{"formula": "a-In-Si-O with an In:Si atomic ratio of 14:1", "xc": "r2SCAN", "remark": "a learned potential made the glass; not checked against measurements", "fraction of O atoms with coordination number 2 [%]": 1, "fraction of O atoms with coordination number 3 [%]": 39, "fraction of O atoms with coordination number 4 [%]": 59, "fraction of O atoms with coordination number 5 [%]": 1}
{"formula": "HfZrO4", "sg": "Pc, no. 7", "case": "manganese at the hafnium position, net spin 4 μB at charge -1 and 5 μB at charge -2", "xc": "r2SCAN", "remark": "such values missed their lab check", "FWHM at 0 K of the luminescence from electron capture by a centre of charge -1 [eV]": 0.57}
{"formula": "amorphous Al2O3 with 7.2 OH per nm²", "case": "reaction [C4H12NSi]* + Mo(PhEt)2 → [C4H12NSi]Mo(PhEt)* + PhEt (Mo(PhEt)2 = bis(ethylbenzene)molybdenum) at a full inhibitor layer of bis(dimethylamino)dimethylsilane (bound by SiMe2(NMe2)2 + H* → SiC4H12N* + C2H7N; 1.8 per nm²), 1.11 nm² cell, gas at 10 Pa", "xc": "transition-state theory on r2SCAN+rVV10", "remark": "not checked against measurements; crowded by its periodic images; from a constrained structure, not a true saddle; one patch of a glass that a learned potential made; the slab has a lower form; with estimated vibrations", "lg(r_net / s⁻¹) per site, competing pathways excluded, T = 150 °C": -22.2, "lg(r_net / s⁻¹) per site, competing pathways excluded, T = 250 °C": -17.7, "lg(r_net / s⁻¹) per site, competing pathways excluded, T = 350 °C": -14.7}
{"formula": "gaseous ZnEt(OSiMe3)", "case": "name: ethyl(trimethylsiloxo)zinc", "xc": "ωB97M-V//ωB97X-D3(BJ)", "contribution of oxygen 2p atomic orbitals to the molecular orbital that loses an electron on vertical ionization [%]": 43, "contribution of carbon 2p atomic orbitals to the molecular orbital that loses an electron on vertical ionization [%]": 42, "√⟨r²⟩ of the orbital emptied upon vertical ionization [angstrom]": 1.9}
{"formula": "gas-phase reaction Al(hfac)Cl2 → Al(CF3C(O)CHCO)Cl2 + CF3", "case": "hfac: hexafluoroacetylacetonate", "xc": "a collision-limit estimate on r2SCAN-D4//PBE0-D3(BJ) with Lindemann falloff", "remark": "not checked against measurements", "log10 of an upper bound on the rate constant in s⁻¹ at 300 °C, in 100 Pa of N2": -12.9}
{"formula": "isolated neutral F–Na atom pair", "case": "lowest electronic state found, spin-unrestricted", "xc": "scalar-relativistic r2SCAN", "net number of unpaired spins at a separation of 0.1 Å": 2, "net number of unpaired spins at a separation of 0.15 Å": 0.00, "net number of unpaired spins at a separation of 0.2 Å": 0.00, "net number of unpaired spins at a separation of 0.3 Å": 4, "net number of unpaired spins at a separation of 0.4 Å": 0.00, "net number of unpaired spins at a separation of 0.45 Å": 0.00}
{"formula": "appearance of S⁺ from gaseous MoSF under electron impact (co-products: MoF + 2 e⁻)", "xc": "ωB97M-V//ωB97X-D3(BJ)", "remark": "not checked against measurements", "reaction threshold energy from thermochemistry at 0 K [eV]": 14.83}
{"formula": "fcc Ag", "case": "substitutional cobalt", "xc": "RPBE", "remark": "the same calculation in PBEsol missed its lab check", "triply degenerate eigenvalue of the elastic dipole tensor (> 0 for dilatation of the crystal) [eV]": -2.7}
{"formula": "dissociation of SiCl3I* into SiCl2I* and Cl* on Si-terminated hexagonal MoSi2(10-11)", "xc": "RPBE//rev-vdW-DF2", "remark": "not checked against measurements; the surface itself rearranges", "ΔE of reaction with adsorbates at infinite separation [eV]": -0.39}
{"formula": "anti-aligned bilayer PtSe2 under interlayer sliding (initial stacking AbC AcB, final stacking AbC BaC)", "case": "under a vertical pressure of 4 GPa, sites lettered from the bottom, anions in capitals", "xc": "LDA", "remark": "the same calculation in r2SCAN+rVV10 missed its lab check", "domain wall (DW) width (shear type, Frenkel-Kontorova estimate) [nm]": 1.75}
{"formula": "4H-polytype SiC, (000-1) surface with bilayer steps, remaining dangling bonds terminated by H", "case": "reaction SiH2Cl* + H* → SiH2* + HCl(g) (elimination from an adsorbed fragment; the group's Cl leaves with the other site's H, and its Si atom bonds to that site) at two neighbouring atoms of a step's edge (Si-SiH2Cl and Si-H), 2.62 nm² cell", "xc": "transition-state theory on rev-vdW-DF2//r2SCAN+rVV10", "remark": "not checked against measurements", "log k (base 10, s⁻¹), 1100 °C": 4.9, "log k (base 10, s⁻¹), 1350 °C": 6.3, "log k (base 10, s⁻¹), 1600 °C": 7.2}
{"formula": "Si at the (10-12)[1-210] symmetric tilt grain boundary in hcp Ru", "case": "one solute atom per 0.69 nm²", "xc": "PBEsol", "remark": "the same calculation in r2SCAN missed its lab check", "minimum segregation energy over all sites, relative to a substitutional site in bulk Ru (negative if bound) [eV]": -1.08}